Q: What does HISS give for an O vacancy with added H near the interface of SiO2 on the polar faces of 4H-SiC (5.0 Å into the amorphous SiO2 from interface 1, the Si face, (0001), of 4H-SiC against SiO2) (remark: one site in one model; the same calculation in HSE06 missed its lab check)?
A: The transition level above valence band of 4H-SiC (+1/0) is 1.95 eV.